- Ag<sub>2</sub>Cu<sub>2</sub>InMgSc<sub>2</sub> in P-4m2: GGA-PBEsol frequency of the lowest Γ-point optical mode (negative values denote imaginary frequencies) 47.34 1/cm
- InF3 in R-3c, +1.5% biaxial strain in the (0001) plane, other dimensions held: GGA-PBEsol frequency of the lowest Γ-point optical mode (negative values denote imaginary frequencies) 100.1 1/cm, ⟨ε<sub>∞</sub>⟩ 2.310, static refractive index n(0) averaged over directions 1.520, birefringence (n<sub>e</sub> − n<sub>o</sub>) 0.015 [measured: unstrained InF3 (R-3c): refractive index = 1.453 (at 589 nm, only one index listed)]